First-principles data

gaseous CoCp(vtms) (name: (cyclopentadienyl)(vinyltrimethylsilane)cobalt) was studied in r²SCAN-D4//ωB97X-D3(BJ) (remark: the singlet is spin-contaminated, so the true gap is probably about twice this), where its electronic energy of the singlet relative to the triplet equals 0.36 eV.
gaseous VCl3(NEt2)⁻ (triplet, anion of: trichloro(diethylamido)vanadium) was studied in B2GP-PLYP-D3(BJ)//ωB97X-D3(BJ) (remark: the singlet is spin-contaminated, so the true gap is probably about twice this), where its electronic energy of the singlet relative to the triplet equals 0.57 eV.